Computed values

r2SCAN+rVV10 predicts that a single Cu adatom on Al(111) with Pb in a quarter of its top layer (remark: this method missed its lab check on metal adatoms; the added element's arrangement is assumed; one such structure, met by chance) has an adsorption energy relative to the gas-phase atom after incorporation into or restructuring of the surface of -4.284 eV. r2SCAN+rVV10 gives an isolated Mn adatom on clean wurtzite ZnO(10-10) (remark: this method missed its lab check on metal adatoms; one such structure, met by chance) an adsorption energy relative to the gas-phase atom after incorporation into or restructuring of the surface of -3.227 eV. RPBE predicts that an isolated Zr adatom at a close-packed step edge of Ni(100) (remark: the same calculation in r2SCAN+rVV10 missed its lab check on metal adatoms; one such structure, met by chance) has an adsorption energy relative to the gas-phase atom after incorporation into or restructuring of the surface of -6.874 eV. r2SCAN+rVV10 predicts that a single W adatom on Mo(110) with Pb in a quarter of its top layer (remark: this method missed its lab check on metal adatoms; the added element's arrangement is assumed; one such structure, met by chance) has an adsorption energy relative to the gas-phase atom after incorporation into or restructuring of the surface of -8.380 eV. GGA-PBEsol gives a single Nb adatom at a square-microfacet (A-type) step on the Pt(111) surface (remark: the same calculation in r2SCAN+rVV10 missed its lab check on metal adatoms; one such structure, met by chance) an adsorption energy relative to the gas-phase atom after incorporation into or restructuring of the surface of -9.549 eV. r2SCAN+rVV10 predicts that a Ti adatom on Ag(110) (remark: this method missed its lab check on metal adatoms; one such structure, met by chance) has an adsorption energy relative to the gas-phase atom after incorporation into or restructuring of the surface of -3.555 eV. r2SCAN+rVV10 gives one Au atom adsorbed on Si(111) with each topmost Si atom capped by a single F (remark: this method missed its lab check on metal adatoms; an idealized termination; one such structure, met by chance) an adsorption energy relative to the gas-phase atom after incorporation into or restructuring of the surface of -1.396 eV. r2SCAN+rVV10 predicts that isolated Al(ads) at step B (triangular microfacet) of Zn(0001) (remark: this method missed its lab check on metal adatoms; one such structure, met by chance) has an adsorption energy relative to the gas-phase atom after incorporation into or restructuring of the surface of -3.304 eV. r2SCAN+rVV10 predicts that a single Co adatom on Ta(110) with Pb in a quarter of its top layer (remark: this method missed its lab check on metal adatoms; functionals disagree on its spin; the added element's arrangement is assumed; one such structure, met by chance) has an adsorption energy relative to the gas-phase atom after incorporation into or restructuring of the surface of -5.202 eV. r2SCAN+rVV10 predicts that a Ti adatom on Au(111) (remark: this method missed its lab check on metal adatoms; probably depends on the cell's size; one such structure, met by chance) has an adsorption energy relative to the gas-phase atom after incorporation into or restructuring of the surface of -4.524 eV. GGA-PBEsol predicts that a single Ta adatom at a square-microfacet (A-type) step on the Zr(0001) surface (remark: the same calculation in r2SCAN+rVV10 missed its lab check on metal adatoms; one such structure, met by chance) has an adsorption energy relative to the gas-phase atom after incorporation into or restructuring of the surface of -7.924 eV.